Calculated properties

With HSE06+D3(BJ), we obtain for sulfurous anhydride (P4_2/mbc, tetragonal) a lowest optical-branch frequency at the BZ center (negative for an imaginary mode) of -28.51 cm^-1.